DFT results

Calculations on hexagonal strontia (SrO) in P6$_3$/mmc, hexagonal with r2SCAN meta-GGA yield a ΔH$_f$ of -2.89 eV/atom. In experiments on SrO (Fm-3m), the formation enthalpy is -138.64 kcal/mol. Calculations on hexagonal rhenium trioxide (ReO$_3$) in P6$_3$22, hexagonal with r2SCAN meta-GGA yield a phonon-limited resistivity at 300 K along the most conductive direction (r2SCAN) of 15.16 uOhm cm. Calculations on rhombohedral Cu$_2$ScInO$_4$ in R$\bar{3}$m, rhombohedral (temperature: 300) with PET-MAD, anharmonic (SCPH), on a structure that the potential relaxed and DFT didn't yield a MLIP-based SCPH lowest static phonon frequency of the superlattice at 300 K of 25 cm^-1, a static ω of the softest cell-doubling phonon (T = 300 K, SCPH, ML potential) of 25 cm^-1, a lowest static optical phonon frequency at Γ, if that mode is polar (SCPH, ML potential, 300 K) of 45 cm^-1, a lattice anharmonicity σ from SCPH calculations at 300 K with a machine-learned force field of 0.23, a MLIP-based SCPH lattice vibrational free energy at 300 K of 24.4 meV per atom and a minimum T with no imaginary phonon modes (SCPH + MLIP) of 0.0 K. With r²SCAN+rVV10, we obtain for InSiTe3 in R-3 (gap: HSE06, wavelength: 589, thickness: 50) a computed Kane energy parameter of the lowest vertical band-to-band transition of 0.11 eV.